Computed values

| formula | case | method | remark | result |
|---|---|---|---|---|
| Si(100) 2×1 with both atoms of every dimer bearing one Cl | etch step (*Si)2SiCl2 + HCl(g) → (*Si)SiCl3 + *SiH (HCl breaking the Si-Si back bond; once the site has reacted with 1 Cl2), periodic surface cell, 1.18 nm² in area | transition-state theory on r2SCAN+rVV10 | this method missed its lab check on barriers; includes the strain of a crowded layer | log10 of the rate of crossing the barrier in s⁻¹ (from the gas at 1 Torr, per free site, 25 °C) -20.2; log10 of the rate of crossing the barrier in s⁻¹ (from the gas at 1 Torr, per free site, 250 °C) -10.5; log10 of the rate of crossing the barrier in s⁻¹ (from the gas at 1 Torr, per free site, 600 °C) -5.2; log10 of the rate constant of crossing the barrier in s⁻¹ (from the adsorbed state, 25 °C) -14.2; log10 of the rate constant of crossing the barrier in s⁻¹ (from the adsorbed state, 250 °C) -3.5 |
| gas-phase reaction CuCl(C2H4) → CuCl + C2H4 | - | CCSD(T)//PBE0-D3(BJ) | - | bond dissociation enthalpy at 298 K 177.5 kJ/mol |
| gas-phase reaction MoOF4 + Si(NH2)4 → MoO(NHSi(NH2)3)F3 + HF | second reactant: a molecular model of an amino group; surface modeled: silicon nitride | ωB97M-V//ωB97X-D3(BJ) | - | Eckart tunneling factor at the highest transition state (100 °C) 1.3; Eckart tunneling factor at the highest transition state (200 °C) 1.2; Eckart tunneling factor at the highest transition state (300 °C) 1.1; Eckart tunneling factor at the highest transition state (400 °C) 1.1 |
| [In(C$_{2}$O$_{4}$)(H$_{2}$O)$_{4}$]⁺(aq) + C$_{2}$O$_{4}$²⁻(aq) ⇌ [In(C$_{2}$O$_{4}$)$_{2}$(H$_{2}$O)$_{2}$]⁻(aq) + 2 H$_{2}$O | ligand, in any protonation state: oxalate | ωB97M-V/C-PCM//B3LYP-D4 with no outer waters | the same calculation in ωB97M-V/SMD missed its lab check | log10 of the binding constant at 25 °C 27.7 |
| amorphous mixed oxide of indium, gallium and zinc in the atomic proportions 5:1:6 | Zn atom (neighbours O at 1.94, 1.97, 1.97 and 2.10 Å; nearest metal In at 3.05 Å; 2.45 Å from the defect) at interstitial H (charge +1; as a hydroxyl; nearest metals Zn at 2.3 Å, Zn at 2.5 Å, In at 2.5 Å, In at 2.7 Å and In at 2.9 Å) | LAK ΔSCF on r2SCAN geometries | not checked against measurements; a learned potential made the glass; without the cell's charged background, about 0.2 eV higher per unit of positive charge | core-level Zn 2p binding-energy shift (relative to its element's mean in the defect-free film) 0.61 eV |
| pair of neutral In and Sb atoms in vacuum | ΔE = E$_{pair}$ − ΣE_atom, lowest electronic state identified | scalar-relativistic LDA | not checked against measurements | interaction energy (0.35 Å apart) 9250.5 eV; interaction energy (0.4 Å apart) 6433.6 eV; interaction energy (0.45 Å apart) 4674.4 eV; interaction energy (0.5 Å apart) 3475.2 eV; interaction energy (0.6 Å apart) 1970.9 eV; interaction energy (0.7 Å apart) 1142.5 eV |
| gaseous Zn(C8H17N2)2 (C8H17N2 has SMILES C=C([N-]N(C)C)C(C)(C)C) | from the crystal with space group P-1, 2 formula units per primitive cell | rev-vdW-DF2 | - | dipole moment 0.96 D; mean Zn-C bond length 2.006 Å; mean Zn-N bond length 2.269 Å |
| a-SiO$_{2}$ surface at a coverage of 4.1 OH/nm² | band of the antisymmetric deformation of CH3 bonded to N (mixed with the antisymmetric deformation of CH3 bonded to C; 5 modes per cell) at the reacting site before the step O-H* + O-Hf(NEtMe)3* → (O)2Hf(NEtMe)2* + HNEtMe (earlier: Hf(NEtMe)4 binds at O-H and loses NEtMe as HNEtMe), computational cell 1.5 nm² in area | r2SCAN+rVV10 | not checked against measurements; one small patch, and a learned potential made the glass | infrared intensity (per cell, field normal to the surface) 7.3 km/mol |
| amorphous ternary oxide containing indium and gallium in a mole ratio of 3 to 1 | O atom (neighbours Ga at 1.87 Å (which has 4 O), Ga at 2.05 Å (5 O), In at 2.10 Å (5 O)), undefected host, quenched structure no. 2, broadening width 1 eV, energies corrected to reproduce the experimental peak in ZnO | LAK with a full core hole on r2SCAN geometries | such values missed their lab check; a learned potential made the glass | onset of the O K-edge absorption (where the cross-section reaches 0.25 Mb) 532.15 eV; centroid of the O K-edge absorption (over 528 to 548 eV) 538.37 eV; peak energy of the O K-edge absorption (1st of 3 peaks) 534.6 eV; peak energy of the O K-edge absorption (2nd of 3 peaks) 538.9 eV; peak energy of the O K-edge absorption (3rd of 3 peaks) 542.9 eV |
| bare Pt(111) | ordered monolayer of the thiol C6H6S (R-SH → RS* + ½ H2, R = phenyl), 5 molecules per nm², 2 per cell | BEEF-vdW on rev-vdW-DF2 geometries | not checked against measurements | reaction energy per molecule (from the uncoated surface and the gas, negative if favourable) -0.88 eV; work function of the uncoated surface 5.92 eV |
| bare Mo(110) versus amorphous Si$_{3}$N$_{4}$ with surface densities of 4.3 nm⁻² NH$_{2}$ and 4.3 nm⁻² NH | initial uptake of MoCl5 after the inhibitor pivalic acid (100 Pa; a layer with a one-molecule gap in each cell wherever it stays), partial pressure of the precursor: 10 Pa | transition-state theory on r2SCAN+rVV10 (no better than guessing on published processes) | this method missed its lab check on sticking probabilities; first steps on ideal surfaces, not a film's selectivity; one patch of a glass that a learned potential made; the slab has a lower form; this approach missed its lab check on selectivity; uptake on Si3N4 is rough | log10 of the uptake rate on Mo(110) over that on Si3N4 (250 °C) 1.7 |
| short-circuited MoN(0001)/HfO$_{2}$(111)/MoN(0001) capacitor with a polar Pca2_1 film and Mo-terminated electrodes | 6 cation layers thick, NiAs-type MoN strained to match the film, abrupt interfaces, single domain, polarization referenced to cubic fluorite | HSE06 band edges on the r2SCAN+rVV10 line-up | this method missed its lab check; the electrode is strained by up to 5.9% | electron barrier (interface that the polarization points away from) 2.10 eV; electron barrier (interface that the polarization points toward) 2.00 eV; hole barrier (interface that the polarization points away from) 4.02 eV; hole barrier (interface that the polarization points toward) 4.11 eV |
| CH$_{3}$C adsorbed on Si-terminated PtSi(011) (axes b < a < c) | - | rev-vdW-DF2 | this method missed its lab check; the surface itself rearranges | formation energy (against CH4(g) and H2(g)) 2.44 eV |
| bond cleavage in Mo(NH$_{3}$)F$_{3}$* yielding Mo(NH$_{2}$)F$_{3}$* and H* on the Mo/N-terminated (001) facet of β-phase Mo$_{2}$N | - | RPBE//rev-vdW-DF2 | - | activation barrier from the adsorbed reactant 0.89 eV |
| amorphous InGaZnO4 of low density (5.53 g/cm³) | Ga atom (with a share of the trapped electrons; neighbours O at 1.89, 1.89 and 1.91 Å; nearest metal In at 2.73 Å; 1.66 Å from the defect) at an O vacancy (charge 0; the missing O was bonded to 2 In and 1 Ga; nearest metals In at 1.5 Å, Ga at 1.7 Å, In at 2.5 Å, Zn at 3.2 Å and In at 3.5 Å) | r2SCAN meta-GGA | such values missed their lab check; a learned potential made the glass | quadrupole coupling C_Q of ⁷¹Ga 20.8 MHz; field-gradient asymmetry η 0.48 |
| gas-phase DEA channel Ag(NH$_{3}$) + e⁻ → Ag⁻ + NH$_{3}$ | - | ωB97M-V//ωB97X-D3(BJ) | not checked against measurements | thermochemical threshold energy at 0 K -0.85 eV |